{"compound": "gaseous MoO2F⁻", "system": "singlet, anion of: fluorodioxomolybdenum", "method": "ωB97M-V//ωB97X-D3(BJ)", "electronic energy of the triplet relative to the singlet [eV]": 0.18}
{"compound": "gaseous Mo(NtBu)(NMe2)2", "system": "name: (tert-butylimido)bis(dimethylamido)molybdenum", "method": "PBE0-D3(BJ)//ωB97X-D3(BJ)", "remark": "a ground state's spin is unsure", "electronic energy of the triplet relative to the singlet [eV]": -0.02}
{"compound": "gaseous Co(CO)2⁻", "system": "singlet, anion of: dicarbonylcobalt", "method": "PBE0-D3(BJ)//ωB97X-D3(BJ)", "remark": "a ground state's spin is unsure", "electronic energy of the triplet relative to the singlet [eV]": 0.12}
{"compound": "gaseous RhO(OH)2⁻", "system": "singlet, anion of: dihydroxooxorhodium", "method": "r²SCAN-D4//ωB97X-D3(BJ)", "remark": "a ground state's spin is unsure", "electronic energy of the triplet relative to the singlet [eV]": -0.02}
{"compound": "gaseous Hf(EtCp)(NMe2)", "system": "name: (dimethylamido)(ethylcyclopentadienyl)hafnium", "method": "ωB97M-V//ωB97X-D3(BJ)", "remark": "spin-contaminated", "electronic energy of the triplet relative to the singlet [eV]": 0.31}
{"compound": "gaseous WCp(CO)(NO)", "system": "name: carbonyl(cyclopentadienyl)(nitrosyl)tungsten", "method": "PBE0-D3(BJ)//ωB97X-D3(BJ)", "remark": "a ground state's spin is unsure", "electronic energy of the triplet relative to the singlet [eV]": 0.08}
{"compound": "gaseous Ir(OH)2⁺", "system": "singlet, cation of: dihydroxoiridium", "method": "ωB97M-V//ωB97X-D3(BJ)", "electronic energy of the triplet relative to the singlet [eV]": 0.21, "electronic energy of the quintet relative to the singlet [eV]": 0.60}
{"compound": "gaseous Rh(OH)3", "system": "name: trihydroxorhodium", "method": "PBE0-D3(BJ)//ωB97X-D3(BJ)", "electronic energy of the triplet relative to the singlet [eV]": 0.42}
{"compound": "gaseous SbF2⁻", "system": "singlet, anion of: antimony difluoride", "method": "PBE0-D3(BJ)//ωB97X-D3(BJ)", "electronic energy of the triplet relative to the singlet [eV]": 0.18}
{"compound": "gaseous Ta(O)Me", "system": "name: methyloxotantalum", "method": "PBE0-D3(BJ)//ωB97X-D3(BJ)", "electronic energy of the triplet relative to the singlet [eV]": 0.03}
{"compound": "gaseous HfEtCl", "system": "name: chloro(ethyl)hafnium", "method": "r²SCAN-D4//ωB97X-D3(BJ)", "remark": "the spin-orbit correction may lower a closed shell slightly too much", "electronic energy of the triplet relative to the singlet [eV]": 0.29}
{"compound": "gaseous RuHF3", "system": "name: trifluorohydridoruthenium", "method": "ωB97M-V//ωB97X-D3(BJ)", "remark": "a ground state's spin is unsure", "electronic energy of the triplet relative to the singlet [eV]": 0.11}
{"compound": "gaseous RuO2", "system": "name: ruthenium dioxide", "method": "ωB97M-V//ωB97X-D3(BJ)", "electronic energy of the triplet relative to the singlet [eV]": 0.65}
{"compound": "gaseous Ru(allyl)2", "system": "name: bis(allyl)ruthenium", "method": "B2GP-PLYP-D3(BJ)//ωB97X-D3(BJ)", "remark": "a ground state's spin is unsure", "electronic energy of the triplet relative to the singlet [eV]": 0.31}
{"compound": "gaseous TaCl3(OEt)⁻", "system": "singlet, anion of: trichloro(ethoxo)tantalum", "method": "r²SCAN-D4//ωB97X-D3(BJ)", "electronic energy of the triplet relative to the singlet [eV]": 0.18}
{"compound": "gaseous TaMe3", "system": "name: trimethyltantalum", "method": "PBE0-D3(BJ)//ωB97X-D3(BJ)", "remark": "a ground state's spin is unsure", "electronic energy of the triplet relative to the singlet [eV]": -0.01}
{"compound": "gaseous Mo(iPrCp)2H⁺", "system": "singlet, rearranged, cation of: hydridobis(isopropylcyclopentadienyl)molybdenum", "method": "ωB97M-V//ωB97X-D3(BJ)", "remark": "a ground state's spin is unsure", "electronic energy of the triplet relative to the singlet [eV]": 0.01}
{"compound": "gaseous Rh(NMe2)2⁻", "system": "singlet, anion of: bis(dimethylamido)rhodium", "method": "r²SCAN-D4//ωB97X-D3(BJ)", "remark": "a ground state's spin is unsure", "electronic energy of the triplet relative to the singlet [eV]": 0.11}
{"compound": "gaseous IrS2⁺", "system": "singlet, rearranged, cation of: iridium disulfide", "method": "r²SCAN-D4//ωB97X-D3(BJ)", "remark": "a ground state's spin is unsure", "electronic energy of the triplet relative to the singlet [eV]": 0.05}
{"compound": "gaseous Ru(CO)2(N2)", "system": "name: dicarbonyl(dinitrogen)ruthenium", "method": "B2GP-PLYP-D3(BJ)//ωB97X-D3(BJ)", "electronic energy of the triplet relative to the singlet [eV]": 0.66}
{"compound": "gaseous Ta(NtBu)F", "system": "name: (tert-butylimido)fluorotantalum", "method": "r²SCAN-D4//ωB97X-D3(BJ)", "electronic energy of the triplet relative to the singlet [eV]": 0.18}
{"compound": "gaseous HfH2Cl⁻", "system": "singlet, anion of: chlorodihydridohafnium", "method": "r²SCAN-D4//ωB97X-D3(BJ)", "electronic energy of the triplet relative to the singlet [eV]": 0.13}
{"compound": "gaseous SbCl2⁻", "system": "singlet, anion of: antimony dichloride", "method": "ωB97M-V//ωB97X-D3(BJ)", "remark": "a ground state's spin is unsure", "electronic energy of the triplet relative to the singlet [eV]": 0.08}
{"compound": "gaseous Rh(dmae)", "system": "name: (2-dimethylaminoethoxo)rhodium", "method": "PBE0-D3(BJ)//ωB97X-D3(BJ)", "remark": "a ground state's spin is unsure", "electronic energy of the triplet relative to the singlet [eV]": 0.00}
{"compound": "gaseous IrI3", "system": "name: iridium triiodide", "method": "PBE0-D3(BJ)//ωB97X-D3(BJ)", "remark": "a ground state's spin is unsure", "electronic energy of the triplet relative to the singlet [eV]": -0.10, "electronic energy of the quintet relative to the singlet [eV]": 0.07}
{"compound": "gaseous MoCp(OMe)2⁺", "system": "singlet, cation of: (cyclopentadienyl)dimethoxomolybdenum", "method": "ωB97M-V//ωB97X-D3(BJ)", "electronic energy of the triplet relative to the singlet [eV]": 0.36}
{"compound": "gaseous Rh(CO)(PH3)⁺", "system": "singlet, cation of: carbonyl(phosphine)rhodium", "method": "B2GP-PLYP-D3(BJ)//ωB97X-D3(BJ)", "remark": "a ground state's spin is unsure", "electronic energy of the triplet relative to the singlet [eV]": 0.36}
{"compound": "gaseous Zr(OEt)2", "system": "name: diethoxozirconium", "method": "r²SCAN-D4//ωB97X-D3(BJ)", "remark": "a ground state's spin is unsure", "electronic energy of the triplet relative to the singlet [eV]": -0.03}
{"compound": "gaseous WCp(CO)⁻", "system": "singlet, anion of: carbonyl(cyclopentadienyl)tungsten", "method": "B2GP-PLYP-D3(BJ)//ωB97X-D3(BJ)", "remark": "a ground state's spin is unsure; the ion may have a lower form", "electronic energy of the triplet relative to the singlet [eV]": 0.07, "electronic energy of the quintet relative to the singlet [eV]": 0.27}
{"compound": "gaseous RuEt(CO)⁺", "system": "singlet, rearranged, cation of: carbonyl(ethyl)ruthenium", "method": "r²SCAN-D4//ωB97X-D3(BJ)", "remark": "a ground state's spin is unsure", "electronic energy of the triplet relative to the singlet [eV]": 0.27}
{"compound": "gaseous Ir(CO)(PF3)⁺", "system": "singlet, cation of: carbonyl(trifluorophosphine)iridium", "method": "r²SCAN-D4//ωB97X-D3(BJ)", "electronic energy of the triplet relative to the singlet [eV]": 0.70}
{"compound": "gaseous IrO2F2⁺", "system": "singlet, cation of: difluorodioxoiridium", "method": "B2GP-PLYP-D3(BJ)//ωB97X-D3(BJ)", "electronic energy of the triplet relative to the singlet [eV]": 1.32}